r²SCAN+rVV10 predicts that a surface Zn atom (bonded to 3 O; 1.4 Å below the adsorbate-free surface's top heavy atom) beside reacted H2O (split into OH (on Ga and In) and H (on O)) on clean amorphous InGaZnO4 (adsorbed at an areal density of 0.86/nm²) (remark: one small patch, and a learned potential made the glass; other products may be lower) has a d_min(Zn–O) of 1.82 angstrom and a maximum Zn–O bond length of 2.04 angstrom.
DFT-r2SCAN predicts that brittle cleavage parallel to the (211) crystallographic plane of cubic Si (silicon) [Fd-3m, no. 227] (cleaved through an atomic plane, its atoms divided between the two surfaces) (remark: this cut was chosen for its relaxed work, and a flat one may break fewer bonds; on a k-mesh that may miss the band edges) has a computed Eg (rigid opening δ = 0.15 Å) of 0.81 eV, a computed Eg (rigid opening δ = 0.3 Å) of 0.74 eV, a computed Eg (rigid opening δ = 0.45 Å) of 0.66 eV, a computed Eg (rigid opening δ = 0.6 Å) of 0.56 eV, a computed Eg (rigid opening δ = 0.69 Å) of 0.48 eV and a computed Eg (rigid opening δ = 0.8 Å) of 0.39 eV.
transition-state theory on r²SCAN+rVV10 predicts that the reaction Si2H6 → SiH3* + SiH3* on bare Si0.5Ge0.5(100), with buckled dimers (p(2×2)) (1.22 nm² cell, gas at 10 Pa) (remark: this method missed its lab check on sticking probabilities; a lower path may exist; one random arrangement of the alloy; with estimated vibrations) has a log10 of the forward prefactor in s⁻¹ at 250 °C, with the adsorbed state as the initial state of 11.3 and a log10 k_fwd (k_fwd in s⁻¹, adsorbed reactant) at 250 °C of 5.0.
rev-vdW-DF2 predicts that a single Ir adatom on bare TiN(100) (remark: the same calculation in r2SCAN+rVV10 missed its lab check on barriers) has a lowest-barrier direction's hop activation energy of 0.580 eV.